When BaB2HfO6 [R-3] (+2% uniaxial strain along [11-20]) is calculated with PBEsol, the strain energy is 2.758 meV/atom and the uniaxial tensile stress (negative in compression) is 3.507 GPa.
When GaInN<sub>2</sub> [#122] ((001) biaxial strain, ε = +1%) is calculated with CHGNet 0.3.0 (machine-learned potential), the strain energy is 0.750 meV/atom and the direction-averaged in-plane stress σ<sub>ip</sub> (positive for tension) is 0.869 GPa.
When Al<sub>2</sub>GaScN<sub>4</sub> [#156] (-1.5% [0001] uniaxial strain, lateral dimensions fixed) is calculated with r²SCAN, the strain energy is 2.805 meV/atom and the uniaxial tensile stress (negative in compression) is -4.837 GPa.
We ran rigid-ion Morse (force field) on ZnMg<sub>3</sub>O<sub>4</sub> [#12] ((010) biaxial strain, ε = -0.8%) and found that its strain energy is 1.352 meV/atom and its direction-averaged in-plane stress σ<sub>ip</sub> (positive for tension) is -2.894 GPa.
We ran vdW-DF-cx on ditantalum pentoxide [#65] ((100) biaxial strain, ε = +2.4%) and found that its strain energy is 23.07 meV/atom and its direction-averaged in-plane stress σ<sub>ip</sub> (positive for tension) is 10.84 GPa.
We ran GAM on SnSiO<sub>4</sub> [#82] ((001) biaxial strain, ε<sub>∥</sub> = +4.5%, ε<sub>⊥</sub> = 0) and found that its strain energy is 8.788 meV/atom and its direction-averaged in-plane stress σ<sub>ip</sub> (positive for tension) is 2.026 GPa.
We ran r²SCAN on FeVF<sub>6</sub> [#148] ((0001) biaxial strain, ε = +2%) (remark: doubtful: the reference from which the result counts may be unsound) and found that its strain energy is -26.94 meV/atom.
When beta-cristobalite silicon(IV) oxide [#122] (shear strain of +1.2% between the [110] and [001] directions) is calculated with BKS (force field) (remark: doubtful: this method may have relaxed the cell to another structure than the given one), the strain energy is 0.581 meV/atom and the τ is 0.905 GPa.
When Cu<sub>2</sub>STe [#115] ((100) biaxial strain, ε = +1.6%) is calculated with MACE-MPA-0 (machine-learned potential), the strain energy is 2.187 meV/atom and the direction-averaged in-plane stress σ<sub>ip</sub> (positive for tension) is 0.985 GPa.
We ran HSE06 on elemental silicon-III ((111) biaxial strain, ε = -0.5%) and found that its strain energy is 0.660 meV/atom and its direction-averaged in-plane stress σ<sub>ip</sub> (positive for tension) is -1.108 GPa.
We ran PET-OMAD-S (machine-learned potential) on rock-salt magnesium selenide [#225] (+1.2% uniaxial deformation along [001]) and found that its strain energy is 0.971 meV/atom and its uniaxial tensile stress (negative in compression) is 1.249 GPa.
When AlGa<sub>3</sub>PAs<sub>3</sub> [#25] (-1.5% uniaxial deformation along [010]) is calculated with r²SCAN, the strain energy is 2.038 meV/atom and the uniaxial tensile stress (negative in compression) is -1.982 GPa.